First-principles data

| Formula | Symmetry | Case | Method | Remark | Result |
|---|---|---|---|---|---|
| Cd2Zn3S3Se2 | Imm2, #44 | - | Stillinger-Weber (force field) | without LO-TO splitting | highest Γ-point phonon frequency 443 cm⁻¹ |
| Ti3Fe2Zn | P4/mmm, #123 | at 2.5 GPa | PBEsol | - | average volume per atom 13 A^3/atom |
| Pt3P2 | P-4m2, #115 | using the Rh3P2 cell parameters | BEEF-vdW | - | calculated E_gap 0.0 eV |
| K2ZnO2 | I4/mmm | - | PBEsol | - | Hill shear modulus 14.96 GPa; Hill-averaged Young's modulus 39.03 GPa; second-order elastic constant C11 46.16 GPa; second-order elastic constant C12 18.72 GPa; second-order elastic constant C13 22.60 GPa |